DFT results

crystal; symmetry; case; method; remark; result
MgCdHgZnS4; Pm; -; HSE06; without LO-TO splitting; top zone-centre optical mode 347 cm-1
GeSi7; I-42m; +2% biaxial strain parallel to (001); GFN1-xTB (tight binding); -; volume 22.8 Å³/atom
La2SnSe4; C2/m; -; r2SCAN; doubtful; conduction-band effective mass 0.57 m_e
Pd3Pt5B4; Cm; -; optPBE-vdW; -; "N(E) within ~0.4 eV of E_F 0.276 states/eV per atom; mixing enthalpy with respect to Pnnm Pd2B and Pnnm Pt2B -23.08 meV per atom"